First-principles data

compound, space group, system, functional, remark, result
Lu2O2Se, "P63/mmc, #194", "(11-20) surface, d_slab = 5.6 Å", r2SCAN+D3(BJ), -, surface formation energy 1.39 J/m^2
YZrMo4, "F-43m, #216", "Y(Zr)× defect, supercell size: 24 atoms, reference: pure elements", PBEsol, -, formation energy 0.73 eV
RhPd8, "I4/mmm, #139", -, r2SCAN, -, DOS near E_F (about ±0.4 eV) 1.722 states/eV per atom
PdAl2, Pnma, "Ag substituting for Pd, 1 in 8", r2SCAN+D3(BJ), -, DOS near E_F (about ±0.4 eV) 0.221 states/eV per atom
ordered W0.5Mo0.5S2, "Cmm2, #35", "atomically thin sheet, thickness of 4 layers", optB88-vdW, -, electron affinity 4.36 eV
Ca2MnBiO6, "C2/m, #12", "(0 1 0) surface, d_slab = 11.1 Å", HSE06, not the ground state; doubtful: it includes the strain energy of another functional's geometry, surface formation energy 0.87 J/m^2
CsK2Br3, "Immm, #71", "(0 1 0) surface, d_slab = 3.4 Å", PBEsol+D3(BJ), doubtful: it includes the strain energy of another functional's geometry, surface formation energy 0.20 J/m^2
BaCu2P2, I4/mmm, "(101) surface, 11.3 Å film", r2SCAN, -, work function 4.56 eV
Sc2RuPd, "P4/mmm, #123", "(1 1 0) surface, d_slab = 9.1 Å", r2SCAN+SOC, -, surface formation energy 1.85 J/m^2
NbNi4P2, "P42/mnm, #136", -, r2SCAN, -, cell length a 6.796 Å; length of lattice vector c 3.507 Å; D_calc 7.989 g/cm3; mean nearest-neighbour distance 2.260 Å; separation of the closest pair of atoms 2.190 Å
LuSc5IrO12, "P1, #1", -, HSE06, -, calculated electronic band gap 2.01 eV
Hg2Zn8S2Te5Se3, "C2, #5", -, PBEsol, -, conduction-band effective mass 0.06 m_e